Task: estimate the r2SCAN meta-GGA result for ZnTeF6 [No. 148].
Answer: hole mass (in the ab plane) 1.7 m_e and hole mass (along c) 1.3 m_e

Task: estimate the r2SCAN meta-GGA result for Ag3Y7 [No. 186].
Answer: nearest neighbours (Y–Ag) 2.95 Å

Q: What does r2SCAN+rVV10 give for C10H14N2O4S [P-1]?
A: The mean Bader basin volume (C) is 8.1 Å³, the mean Bader basin volume (H) is 6.4 Å³, the mean Bader basin volume (O) is 15.8 Å³, the mean Bader basin volume (N) is 14.8 Å³ and the mean Bader basin volume (S) is 22.2 Å³.

Q: What does r2SCAN+rVV10 give for MgCaBaAs2 [No. 36]?
A: The electrons per atom (filled shells, Ba 5p) is 6.0, the band centre from the valence band top (filled shells, Ba 5p) is -13.37 eV, the electrons per atom (filled shells, As 4s) is 1.8, the band centre from the valence band top (filled shells, As 4s) is -9.73 eV, the electrons per atom (filled shells, As 4p) is 5.0 and the band centre from the valence band top (filled shells, As 4p) is -1.64 eV.

Q: What does r2SCAN meta-GGA give for AgPd6Rh [No. 12]?
A: The net moment is 0.44 μB per atom.

Q: What does r2SCAN meta-GGA give for In2Au5Cu [No. 55]?
A: The permittivity at 633 nm (ε1) is -16 and the permittivity at 633 nm (ε2) is 14.

Q: What does r2SCAN meta-GGA give for Sc6BiSb3As2 [C2/m]?
A: The states at the Fermi level is 0.16 per eV per atom.

Q: What does r2SCAN meta-GGA give for Pt2RhNi3 [No. 123]?
A: The width of hyperbolic range is 0.00 eV and the mean interband ε2 from 800 to 2500 nm is 48.